Simulation summary

Calculations on S substituting for Se (site 2 of 6) in HfZr3Se6Te2 (P3m1) (1 in 24) with r²SCAN+D3(BJ)+SOC yield a D(E) averaged from about 0.4 eV below to about 0.4 eV above EF of 0.166 states/eV per atom.
With r²SCAN+D3(BJ)-ATM, we obtain for sodium replacing gallium (site 2 of 2) in α′-gallium sesquisulfide (Cc) (substitution level 1/12) an energy of substitution of 0.99 eV.
Calculations on phosphorus replacing selenium in CrCsSe2 (R-3m) (substitution level 1/14) with r²SCAN+rVV10 yield a calculated largest eigenvalue gap in the neighborhood of the Fermi level of 0.548 eV and a calculated highest occupied to lowest unoccupied eigenvalue gap of 0.463 eV.
With PET-OMat-S+D3(BJ) (machine-learned potential), we obtain for PtSn2S4Se2 (Cm) (remark: doubtful: it relaxed to a cell whose proportions differ from the given one's by over 8%) a modulus of rigidity (Hill average) of 27.27 GPa, a Hill-averaged Young's modulus of 67.81 GPa and a VRH Poisson's ratio of 0.244.